Simulation summary

At the DFT (r2SCAN) level, SnCu2La2 (Cmmm) shows a density of 7.16 g/cm³, an energy above competing phases of 53 meV/atom, a cohesive energy of 4.25 eV/atom and a states at Fermi level of 0.70 per eV per atom.

According to r2SCAN+rVV10, Hf2MgN3 (Pnma) has an elongation of the equilibrium shape of 1.01, a flatness of the equilibrium shape of 1.011, a share of the equilibrium shape on its main form of face of 49 %, a mean surface energy of the equilibrium shape of 1.82 J/m², a formation energy of a 5 nm particle of -1.662 eV per atom and a sphericity of the equilibrium shape of 0.82.

At the r2SCAN+D4 level, Ta8CuAg3F48 (P-1) shows a formation energy of -3.1 eV/atom.

At the HSEsol level, ZnCd2MgTe4 (I-4) shows a formation energy of -0.7 eV/atom.

At the r2SCANh level, NbBi8Y7Sr16O48 (P1) shows a magnetic moment of 0.0 μB/atom.

According to r2SCAN for the defects, against the other code's G0W0 band edges, orthorhombic AlYO3 has a p-type doping limit above G0W0's valence-band top of 1.54 eV and a n-type doping limit below G0W0's conduction-band bottom of 2.04 eV.

At the hybrid DFT (HSE06) level, fergusonite TaYO4 (C2/c) shows a static dielectric constant of 18.

According to DFT (r2SCAN), a neutral vacant O site in NbIrSr2O6 (C2/m) has a change of the net moment by a vacancy of 0.00 μB.

At the the study of a defect (r2SCAN, against HSE06's band edges) level, Pd on Zr's site in monoclinic ZrO2 (P21/c) shows a defect's formation energy in mid-gap, under the growth that favours it of 1.81 eV.

At the DFT (r2SCAN) level, a neutral vacant N site in Hf2BN (Cmcm) shows a change of the net moment by a vacancy of 0.00 μB.

According to the study of a defect (r2SCAN, against HSE06's band edges), Ni on Sn's site in Be2Sn2AsP3 (C2) has a defect's formation energy in mid-gap, under the growth that favours it of 1.95 eV and a defect's formation energy in mid-gap on its cheapest site, under the growth that favours it of 1.95 eV.

According to G0W0 from r2SCAN, GaBiO3 (Pcca) (against: water) has a calculated band gap by G0W0 of 3.48 eV.

According to DFT (r2SCAN), dilute-limit Cu incorporation in AlTa4C3 (P6_3/mmc) has a heat of solution of Cu of 0.21 eV, a heat of solution of Cu at saturation of 0.53 eV, a change of volume by one atom of Cu of -2.1 Å³ and an excess of the heat at saturation over that from the element of 0.32 eV.

According to hybrid DFT (HSE06), Hg3K2Ge2Se8 (Aea2) has a calculated band gap of 1.6 eV.

At the DFT (r2SCAN) level, Sr3Ga2O6 (I4/mmm) shows a mean surface energy of the equilibrium shape of 0.91 J/m², a share of the equilibrium shape on its main form of face of 36 %, a flatness of the equilibrium shape of 1.159, an elongation of the equilibrium shape of 1, a sphericity of the equilibrium shape of 0.91 and a formation energy of a 5 nm particle of -2.548 eV per atom.

According to hybrid DFT (HSE06), monoclinic BiBaO3 (C2/m) has a calculated least direct gap of 1.77 eV.